- NaBe₄P₃ [P4/mmm], temperature: 300: PET-MAD, anharmonic (SCPH), on a structure that the potential relaxed and DFT didn't static ω_min in the supercell (SCPH, ML potential, T = 300 K) 1 cm-1, SCPH static frequency of the lowest cell-doubling phonon at 300 K with an MLIP 1 cm-1, static frequency of the lowest Γ-point optical phonon, if polar, at 300 K from SCPH with a machine-learned potential 80 cm-1, degree of anharmonicity σ at 300 K from SCPH with a machine-learning potential 0.28, vibrational contribution to the free energy at 300 K by SCPH with a machine-learned force field (MLFF) 33.4 meV/atom